Calculated properties

hydroxylated β-Ga2O3(010) (5.8 terminal OH/nm², 5.8 bridging OH/nm²), Ga atom (in C4H10Ga; bonded to 2 C, and to 2 O of the surface) of the adsorbed product of the step O-H* + GaEt3 → O-GaEt2* + C2H6, coverage 0.73 × 10¹⁴ cm⁻² by r²SCAN ΔSCF on r²SCAN+rVV10 geometries (remark: its lab check passed, but had no case like this; the product may have lower forms) → Ga 2p3/2 binding energy shift relative to the substrate peak -0.48 eV, Ga 2p3/2 BE shift from the substrate line (initial-state part only) -0.18 eV, final-state contribution to the Ga 2p3/2 core-level shift relative to the substrate peak -0.30 eV